Calculations on the gas-phase reaction Ga(OMe) → Ga + OMe with PBE0-D3(BJ) yield a Ga-O bond length to the leaving ligand in the reactant of 1.787 Å, a total bond order to the leaving ligand (Wiberg-Mayer analysis) of 1.01, a relaxed force constant (1/compliance constant) of the scissile bond of 275 N/m, a q_Bader(leaving ligand) in the reactant of -0.69 e and a ΔE_elec for dissociation into unrelaxed fragments of 396 kJ/mol.
With PBE0-D3(BJ), we obtain for the gas-phase reaction Ga(OH)3 → Ga(OH)2 + OH a Ga-O bond length to the leaving ligand in the reactant of 1.766 Å, a total bond order to the leaving ligand (Wiberg-Mayer analysis) of 0.86, a relaxed force constant (1/compliance constant) of the scissile bond of 394 N/m, a q_Bader(leaving ligand) in the reactant of -0.63 e and a ΔE_elec for dissociation into unrelaxed fragments of 427 kJ/mol.
Calculations on the gas-phase reaction Ga(OtBu) → Ga + OtBu with PBE0-D3(BJ) yield a Ga-O bond length to the leaving ligand in the reactant of 1.788 Å, a total bond order to the leaving ligand (Wiberg-Mayer analysis) of 1.02, a relaxed force constant (1/compliance constant) of the scissile bond of 273 N/m, a q_Bader(leaving ligand) in the reactant of -0.68 e and a ΔE_elec for dissociation into unrelaxed fragments of 403 kJ/mol.